compound	space group	system	functional	remark	work function [eV]
Ti3Ta2Ru4Co	P4mm	(110) surface, 4.3 Å film	r2SCAN	-	4.3
trigonal HfNi<sub>2</sub>As<sub>2</sub> (11-20)	P-3m1	film thickness 3.9 Å	r2SCAN+rVV10	-	4.8
CaNbB4	-	(11-20) film, about 8 Å thick	HSE06	-	3.6
tetragonal Fe<sub>4</sub>CoPt<sub>3</sub> (1 0 0)	I4/mmm	film thickness 3.8 Å	HISS	doubtful: the cells may be in different spin or electronic states, so their differences needn't come from the stated change	4.6
tetragonal CoPtCu (1 1 0)	P4mm	film thickness 5.7 Å	HSE06	-	4.8
Co2Ge3	-	(010) film, about 10 Å thick, with Si for the outermost Ge	vdW-DF3-opt1	-	4.8
orthorhombic YPdGe<sub>2</sub> (0 0 1)	Cmcm	film thickness 4.3 Å	mBEEF	-	4.4
Zr2NiCu	P21/m	(001) surface, 5.9 Å film	LDA	-	3.4